First-principles data

Crystal	Space group	Case	Theory	Remark	Result
TaMo3N4	P-3m1	-	MACE-MPA-0 (machine-learned potential)	-	Hill-averaged shear modulus GH 188.0 GPa; VRH Young's modulus 490.9 GPa; elastic constant C11 658.6 GPa; elastic constant C12 293.6 GPa; elastic constant C13 269.1 GPa; elastic constant C33 815.2 GPa
BaMgSF2	P4mm	-	PET-MAD-S 1.6 (machine-learned potential)	-	Hill-averaged shear modulus GH 29.31 GPa; VRH Young's modulus 75.62 GPa; elastic constant C11 108.4 GPa; elastic constant C12 63.78 GPa; elastic constant C13 37.43 GPa; elastic constant C33 70.95 GPa
ordered GaP0.8Sb0.2	R3m	-	DFT-PBEsol	-	Hill-averaged shear modulus GH 43.30 GPa; VRH Young's modulus 108.7 GPa; elastic constant C11 135.9 GPa; elastic constant C12 45.78 GPa; elastic constant C13 36.97 GPa; elastic constant C33 154.0 GPa
KInO2	P63/mmc	-	DFT-PBEsol	-	Hill-averaged shear modulus GH 50.08 GPa; VRH Young's modulus 128.1 GPa; elastic constant C11 187.8 GPa; elastic constant C12 74.36 GPa; elastic constant C13 45.72 GPa
Rb3GaF6	P-1	-	PET-MAD-S 1.6+D3(BJ) (machine-learned potential)	-	Hill-averaged shear modulus GH 8.60 GPa; VRH Young's modulus 24.12 GPa; Voigt-Reuss-Hill Poisson ratio ν_VRH 0.402; polycrystalline P-wave velocity 3.568 km/s; shear sound speed (polycrystalline) 1.446 km/s; θD^el 186.8 K
RbCO3	R-3c	-	DFT-PBEsol	-	Hill-averaged shear modulus GH 4.49 GPa; VRH Young's modulus 12.24 GPa; elastic constant C11 25.97 GPa; elastic constant C12 11.81 GPa; elastic constant C13 12.52 GPa; elastic constant C33 14.48 GPa
Li6AsO5I	F-43m	-	SevenNet-l3i5 (machine-learned potential)	-	Hill-averaged shear modulus GH 31.02 GPa; VRH Young's modulus 78.02 GPa; elastic constant C11 90.10 GPa; elastic constant C12 35.39 GPa; elastic constant C44 33.74 GPa; Voigt-Reuss-Hill Poisson ratio ν_VRH 0.258
CdMg3Se2STe	Cm	-	DFT-PBEsol	-	Hill-averaged shear modulus GH 14.60 GPa; VRH Young's modulus 39.71 GPa; Voigt-Reuss-Hill Poisson ratio ν_VRH 0.359; polycrystalline P-wave velocity 4.169 km/s; shear sound speed (polycrystalline) 1.952 km/s
GaAl5P6	C222	-	PET-OMAD-S (machine-learned potential)	-	Hill-averaged shear modulus GH 43.15 GPa; VRH Young's modulus 110.1 GPa; Voigt-Reuss-Hill Poisson ratio ν_VRH 0.276; Vickers hardness (empirical model) 6.515 GPa; polycrystalline P-wave velocity 7.262 km/s; shear sound speed (polycrystalline) 4.037 km/s
K2GeH6	Fm-3m	-	MACE-MPA-0 (machine-learned potential)	-	Hill-averaged shear modulus GH 5.69 GPa; VRH Young's modulus 15.08 GPa; elastic constant C11 22.79 GPa; elastic constant C12 10.22 GPa; elastic constant C44 5.32 GPa; Voigt-Reuss-Hill Poisson ratio ν_VRH 0.326
Sr2SCl2	P-3m1	-	PET-OMat-S+D3(BJ) (machine-learned potential)	-	Hill-averaged shear modulus GH 13.17 GPa; VRH Young's modulus 33.69 GPa; elastic constant C11 60.82 GPa; elastic constant C12 24.86 GPa; elastic constant C13 23.70 GPa; elastic constant C33 19.98 GPa
Sc2Br4ICl	Cm	-	PET-OMat-S+D3(BJ) (machine-learned potential)	-	Hill-averaged shear modulus GH 7.95 GPa; VRH Young's modulus 20.18 GPa; highest Γ-point phonon frequency of the simulation cell 303.5 cm⁻¹; ΔE_mix vs. C2/m ScBr2I and C2/m ScBr2Cl 2.814 meV per atom; Voigt-Reuss-Hill Poisson ratio ν_VRH 0.270
RbHgAlF6	P312	-	DFT-PBEsol	-	Hill-averaged shear modulus GH 11.19 GPa; VRH Young's modulus 30.05 GPa; elastic constant C11 69.88 GPa; elastic constant C12 49.25 GPa; elastic constant C13 17.77 GPa
Ca3SnF2	Cmcm	-	DFT-PBEsol	-	Hill-averaged shear modulus GH 27.09 GPa; VRH Young's modulus 67.60 GPa; Voigt-Reuss-Hill Poisson ratio ν_VRH 0.248; polycrystalline P-wave velocity 4.852 km/s; shear sound speed (polycrystalline) 2.809 km/s
Sr2CuPdCl8	Fmmm	-	DFT-PBEsol	not the ground state	Hill-averaged shear modulus GH 12.64 GPa; VRH Young's modulus 34.25 GPa; highest Γ-point phonon frequency of the simulation cell 322.1 cm⁻¹; ΔE_mix vs. I4/mcm SrCuCl4 and I4/mcm SrPdCl4 -0.101 meV per atom; Voigt-Reuss-Hill Poisson ratio ν_VRH 0.354; polycrystalline P-wave velocity 3.963 km/s
VCoSi	P-62m	-	MACE-MPA-0 (machine-learned potential)	-	Hill-averaged shear modulus GH 86.60 GPa; VRH Young's modulus 226.8 GPa; elastic constant C11 296.7 GPa; elastic constant C12 118.2 GPa; elastic constant C13 177.9 GPa; elastic constant C33 242.3 GPa
ordered Mg0.75Cd0.25O	R-3m	-	DFT-PBEsol	-	Hill-averaged shear modulus GH 90.05 GPa; VRH Young's modulus 225.7 GPa; elastic constant C11 278.0 GPa; elastic constant C12 87.06 GPa; elastic constant C13 82.84 GPa
WTi5C4Si2	P3m1	-	SevenNet-l3i5 (machine-learned potential)	-	Hill-averaged shear modulus GH 97.29 GPa; VRH Young's modulus 252.2 GPa; elastic constant C11 322.7 GPa; elastic constant C12 131.2 GPa; elastic constant C13 154.9 GPa; elastic constant C33 329.4 GPa
Ba2AuSb	Fm-3m	-	PET-OMAD-S (machine-learned potential)	-	Hill-averaged shear modulus GH 17.07 GPa; VRH Young's modulus 44.05 GPa; elastic constant C11 66.99 GPa; elastic constant C12 18.94 GPa; elastic constant C44 13.55 GPa; Voigt-Reuss-Hill Poisson ratio ν_VRH 0.290
NiAu2In	P4/mmm	-	PET-OMat-S (machine-learned potential)	-	Hill-averaged shear modulus GH 28.49 GPa; VRH Young's modulus 79.50 GPa; elastic constant C11 154.7 GPa; elastic constant C12 107.3 GPa; elastic constant C13 115.2 GPa; elastic constant C33 153.5 GPa
InGa3Se4I4	P1	-	PET-OMat-S+D3(BJ) (machine-learned potential)	-	Hill-averaged shear modulus GH 8.39 GPa; VRH Young's modulus 21.33 GPa; highest Γ-point phonon frequency of the simulation cell 263.5 cm⁻¹; ΔE_mix vs. C2/m GaSeI and C2/m InSeI 3.754 meV per atom; Voigt-Reuss-Hill Poisson ratio ν_VRH 0.271
CsIrO2	R-3m	-	SevenNet-l3i5 (machine-learned potential)	-	Hill-averaged shear modulus GH 51.21 GPa; VRH Young's modulus 134.0 GPa; elastic constant C11 270.8 GPa; elastic constant C12 111.0 GPa; elastic constant C13 53.61 GPa; elastic constant C33 144.4 GPa
Ca2Li3Ga	Cm	-	PET-OMat-S (machine-learned potential)	-	Hill-averaged shear modulus GH 12.01 GPa; VRH Young's modulus 30.48 GPa; Voigt-Reuss-Hill Poisson ratio ν_VRH 0.268; polycrystalline P-wave velocity 4.468 km/s; shear sound speed (polycrystalline) 2.514 km/s; θD^el 285.4 K
YGa4ScN6	P3m1	-	SevenNet-l3i5 (machine-learned potential)	doubtful: the cell is unstable against strain in DFT	Hill-averaged shear modulus GH 53.66 GPa; VRH Young's modulus 144.2 GPa; elastic constant C11 247.4 GPa; elastic constant C12 103.0 GPa; elastic constant C13 101.5 GPa; elastic constant C33 284.9 GPa
NbW4VC6	P-6m2	-	PET-OMat-S (machine-learned potential)	-	Hill-averaged shear modulus GH 218.8 GPa; VRH Young's modulus 540.9 GPa; elastic constant C11 621.2 GPa; elastic constant C12 184.9 GPa; elastic constant C13 163.3 GPa; elastic constant C33 827.4 GPa
BaRu2GeP	I4mm	-	PET-OMat-S (machine-learned potential)	-	Hill-averaged shear modulus GH 39.92 GPa; VRH Young's modulus 99.53 GPa; elastic constant C11 152.9 GPa; elastic constant C12 61.18 GPa; elastic constant C13 44.59 GPa; elastic constant C33 59.86 GPa
Pt3Cu2Ge	Cmmm	-	MACE-MPA-0 (machine-learned potential)	-	Hill-averaged shear modulus GH 53.48 GPa; VRH Young's modulus 146.3 GPa; Voigt-Reuss-Hill Poisson ratio ν_VRH 0.368; polycrystalline P-wave velocity 4.090 km/s; shear sound speed (polycrystalline) 1.871 km/s; θD^el 259.1 K
Ca6GeO8	Fm-3m	-	SevenNet-0+D3(BJ) (machine-learned potential)	-	Hill-averaged shear modulus GH 63.36 GPa; VRH Young's modulus 158.6 GPa; elastic constant C11 196.4 GPa; elastic constant C12 61.32 GPa; elastic constant C44 60.70 GPa; Voigt-Reuss-Hill Poisson ratio ν_VRH 0.252
ordered Ba0.5Sr0.5Cl2	P4/nmm	(2+2) SL	PET-MAD-S 1.6 (machine-learned potential)	-	Hill-averaged shear modulus GH 13.24 GPa; VRH Young's modulus 35.30 GPa; Voigt-Reuss-Hill Poisson ratio ν_VRH 0.333; polycrystalline P-wave velocity 3.995 km/s; shear sound speed (polycrystalline) 2.000 km/s; θD^el 213.4 K
CsTlK2I4	P2/m	-	DFT-PBEsol	-	Hill-averaged shear modulus GH 5.63 GPa; VRH Young's modulus 14.72 GPa; Voigt-Reuss-Hill Poisson ratio ν_VRH 0.307; polycrystalline P-wave velocity 2.193 km/s; shear sound speed (polycrystalline) 1.157 km/s
B2AsP	P-4m2	-	DFT-PBEsol	-	Hill-averaged shear modulus GH 143.7 GPa; VRH Young's modulus 329.4 GPa; elastic constant C11 362.4 GPa; elastic constant C12 26.07 GPa; elastic constant C13 77.14 GPa
SrMn2C2	I4/mmm	-	MACE-MPA-0 (machine-learned potential)	-	Hill-averaged shear modulus GH 46.62 GPa; VRH Young's modulus 123.4 GPa; elastic constant C11 220.8 GPa; elastic constant C12 85.84 GPa; elastic constant C13 68.72 GPa; elastic constant C33 171.4 GPa